Calculated properties

Task: estimate the HSE06 result for a sheet of Zn2PI (two layers, parallel, I over P).
Answer: computed band gap 1.60 eV

Task: estimate the PBE+D3(BJ) result for a 2D sheet of InGaTe₂ (two layers, turned 180°, Te over a hollow) (remark: doubtful).
Answer: ionization energy 4.80 eV

Task: estimate the SevenNet-l3i5 (machine-learned potential) result for MnNi₆Co [#38].
Answer: formation energy -0.04 eV per atom

Q: What does PBE give for In₆N₂P₂SbAs [#156] (2 + 2 superlattice)?
A: The formation energy is 0.10 eV per atom.

Task: estimate the PBEsol result for cubic Ag₂O [#224].
Answer: formation energy -0.08 eV per atom
As measured, it has a formation enthalpy of -31 kJ/mol (cubic, 298 K).

Q: What does PET-OMAD-S+D3(BJ) (machine-learned potential) give for a 2D sheet of InTe (two layers, turned 180°, Te over Te)?
A: The binding energy of the two layers is 0.301 J/m².

Task: estimate the PET-OMAD-S (machine-learned potential) result for a sheet of SnSTe (remark: doubtful: it includes the strain energy of another functional's geometry).
Answer: formation energy -0.18 eV per atom

Q: What does rev-vdW-DF2 give for Mo₂W₂S₄Se₃Te [#6] (2 + 2 superlattice)?
A: The electron effective mass is 0.69 electron masses.

Task: estimate the LDA result for ZrTiSe₄ [#164] (2 + 2 superlattice).
Answer: density of states within about 0.4 eV of the Fermi level 0.293 states/eV per atom

Task: estimate the PBE+D4 result for InGa3As4 [Pmm2].
Answer: volume 24.3 Å³ per atom

Task: estimate the PBEsol result for rhombohedral BiAlO3 [R3c].
Answer: computed band gap 2.77 eV

Q: What does HSE06 give for a 2D sheet of HgGeSe₂?
A: The computed smallest direct gap is 0.617 eV.

Q: What does PET-OMat-S (machine-learned potential) give for HfZrCN [#156]?
A: The formation energy is -1.27 eV per atom.

Task: estimate the PBE+D3(BJ) result for WSeS [#187] (2 + 2 superlattice).
Answer: volume 18.6 Å³ per atom

Q: What does PBEsol give for Pd₂SiGe [#26] (3 + 3 superlattice)?
A: The formation energy is -0.57 eV per atom.

Q: What does PBEsol give for TiVMo₂N₄ [#187] (2 + 2 superlattice)?
A: The density is 7.650 g/cm³, the mean distance to the nearest neighbour is 2.112 Å, the lattice constant a is 2.818 Å, the lattice constant c is 21.89 Å, the mean distance from Ti to its 6 nearest neighbours is 2.153 Å and the mean distance from V to its 6 nearest neighbours is 2.082 Å.